Q: What does HSE06-D3(BJ)//r2SCAN+rVV10 give for the etch step (*O)2SiF2 + HF(g) + NH3(g) → (*O)SiF3 + *OH + NH3(g) (HF breaking the Si-O back bond, with NH3 as the proton's relay) on amorphous SiO2 with a surface OH concentration of 4.1 × 10¹⁴ cm⁻² (at a site where one Si atom starts bonded to F at 1.58, F at 1.58, O at 1.59, O at 1.61 Å, 1.45 nm² cell) (remark: not checked against measurements; a better way to the gas may need less; one patch of a glass that a learned potential made; one site of one small amorphous model; the product is barely a minimum; the reference surface relaxed to a lower form; the surface is metastable, as it has a lower form)?
A: The product desorption energy is 0.81 eV.

Task: estimate the HSE06-D3(BJ)//r2SCAN+rVV10 result for the etch step (*N)2Si(OH)2 + H2O(g) + H2O(g) → (*N)Si(OH)3 + *NH + H2O(g) (H2O breaking the Si-N back bond, with a second H2O as the proton's relay; once the site has reacted with 1 H2O) on a-Si3N4 surface at coverages of 4.3 nm⁻² for NH2 and 4.3 nm⁻² for NH (at the Si that starts bonded to O at 1.65, O at 1.66, N at 1.74 and N at 1.74 Å, whose 1.74 Å bond breaks, 1.16 nm² cell) (remark: not checked against measurements; a better way to the gas may need less; its edge-sharing tetrahedra may be unusually reactive; one patch of a glass that a learned potential made; one site of one small amorphous model; the surface is metastable, as it has a lower form).
Answer: desorption energy of the gas-phase product 0.34 eV